Computed values

formula & case & theory & remark & result \\
\hline
amorphous SiO$_2$ with 4.1 OH groups/nm² & O atom (in a molecule with no bond to the surface; bonded to C; accepting an H bond from O) of intact adsorbed EtCOOH, 0.69 nm⁻² coverage & r2SCAN ΔSCF on r2SCAN+rVV10 geometries & its lab check passed, but had no case like this; one small patch, and a learned potential made the glass; the surface is metastable, as it has a lower form & oxygen 1s ionisation energy referred to the adsorbate-free surface's vacuum level after calibration against a single measured line 537.71 eV; oxygen 1s core-electron binding energy shift (ΔCEBE) from the same level in the substrate -0.50 eV; O 1s initial-state shift vs. the substrate line -0.57 eV; final-state term of ΔE$_B$(O 1s) relative to the substrate peak 0.07 eV \\
amorphous Al$_2$O$_3$ with 7.2 OH groups/nm² & surface O atom (bonded to H and Al, and to B of the adsorbate; 0.2 Å below the adsorbate-free surface's top heavy atom) beside intact adsorbed BH3, 0.90 nm⁻² coverage & r2SCAN ΔSCF on r2SCAN+rVV10 geometries & its lab check passed, but had no case like this; one small patch, and a learned potential made the glass; the surface is metastable, as it has a lower form; a bond of the surface opens & oxygen 1s ionisation energy referred to the adsorbate-free surface's vacuum level after calibration against a single measured line 538.24 eV; oxygen 1s core-electron binding energy shift (ΔCEBE) from the same level in the substrate 2.20 eV; O 1s initial-state shift vs. the substrate line 1.20 eV; final-state term of ΔE$_B$(O 1s) relative to the substrate peak 1.00 eV \\
amorphous HfO$_2$ with 6.7 OH groups/nm² & surface O atom (bonded to Hf, and to Mo of the adsorbate; accepting an H bond from O; level with the adsorbate-free surface's top heavy atom) beside reacted MoOCl4 (split into Cl3MoO (on O) and Cl (on Hf)), 0.84 nm⁻² coverage & HSE06 ΔSCF on r2SCAN+rVV10 geometries & its lab check passed, but had no case like this; one small patch, and a learned potential made the glass; other products may be lower & oxygen 1s ionisation energy referred to the adsorbate-free surface's vacuum level after calibration against a single measured line 535.48 eV; oxygen 1s core-electron binding energy shift (ΔCEBE) from the same level in the substrate 1.13 eV \\